DFT results

- TlAsTe2 (R3m, #160), (11-20) face, 8.3 Å film: HSE06 VBM depth below vacuum 4.95 eV
- LiGeBiTe3 (P3m1, #156), (11-20) face, 8.5 Å film: r2SCAN VBM depth below vacuum 4.78 eV
- Li2CaBr4 (C2/m, #12), (1 1 0) face, 16.2 Å film: r²SCAN+D3(BJ) VBM depth below vacuum 7.31 eV
- Hf2ZrTi2S10 (C2/m, #12), two-dimensional crystal, 2 layers: HSE06+D3(BJ) VBM depth below vacuum 6.73 eV
- GeSSe (P21/c, #14), two-dimensional crystal, 2 layers: rev-vdW-DF2 VBM depth below vacuum 6.07 eV
- In3SeF7, two-dimensional crystal: r²SCAN+rVV10 (remark: doubtful) VBM depth below vacuum 7.85 eV
- Ag2HgSiS3Se (Cm), (010) surface, 11.8 Å film: HSE06 VBM depth below vacuum 6.50 eV
- B1 sodium hydride, (0 0 1) face, 11.9 Å film: HSE06@PBE VBM depth below vacuum 4.90 eV
- V2CdBr6, Ti_V in a sheet, 1 in 10: r2SCAN VBM depth below vacuum 4.68 eV
- rubidium triiodide (Pnma, #62), (0 0 1) face, 14.7 Å film: HISS VBM depth below vacuum 7.04 eV
- MgBrAt (C2/m, #12), two-dimensional crystal, 2 layers: HSE06+D3 VBM depth below vacuum 6.36 eV
- MgCdSSe (Pmn21, #31), (1 0 0) face, 8.3 Å film: MGGAC VBM depth below vacuum 6.71 eV
- MgCdSe2 (Cm, #8), (0 1 0) face, 6.4 Å film: PBEsol VBM depth below vacuum 5.87 eV
- silicon(II) sulfide, two-dimensional crystal: PBEsol VBM depth below vacuum 4.99 eV
- gadolinium orthovanadate (I41/a, #88), (0 0 1) face, 8.5 Å film: HSE12s VBM depth below vacuum 8.53 eV
- TiSnS4 (P21/c, #14), (0 1 0) face, 9.2 Å film: LDA VBM depth below vacuum 5.48 eV